DFT results

Ga2AuTi [P4/mmm] / HSE06 hybrid DFT / average volume per atom 15.9 Å^3/atom
LaIrH6 [R-3m], +2.4% biaxial strain in the (11-20) plane, other dimensions held / r2SCAN meta-GGA / mean nearest-neighbour distance 1.774 Å / shortest H–X distance (X in the first shell) 1.658 Å / maximum first-shell H–neighbour separation r_max 1.658 Å
PtGa [Pm-3m] / r2SCAN meta-GGA / mean density of states in a window of roughly ±0.4 eV centred on EF 0.389 states/eV per atom / highest Γ-point phonon frequency of the simulation cell 175.9 cm-1
NiRuMo6 [Pm-3] / HSE06 hybrid DFT / theoretical electronic band gap 0.00 eV
Zn3Hg2MgTe6 [P3m1], -1.2% uniaxial deformation along [0001] / DFT (PBEsol) / energy difference ΔE with respect to the unstrained lattice 0.953 meV atom⁻¹ / tension-positive uniaxial stress -0.820 GPa
HgAgNaSiSeTe3 [P1] / DFT (PBEsol) / compression modulus 21 GPa
GaCuRh2 [Fm-3m] / TM / formation energy from the elements -0.42 eV per atom
Ag2Al5 [C2/m] / HISS / theoretical electronic band gap 0.00 eV
SnLi2MgSSe3 [Cm] / r2SCAN meta-GGA (remark: without LO-TO splitting) / highest optical phonon frequency at Γ 364 cm-1
LaLuNiCu [Amm2] / r2SCAN meta-GGA / average volume per atom 21.4 Å^3/atom
TaBi2NaO6 [R3], (10-10) biaxial strain, ε∥ = +3%, ε⊥ = 0 / DFT-LDA / theoretical smallest valence-to-conduction band gap at the same k-point 3.200 eV
hexagonal ZrO [P-62m] / SevenNet-0 (machine-learned potential) / lowest Γ-point phonon frequency excluding acoustic modes (imaginary reported as negative) 108.1 cm-1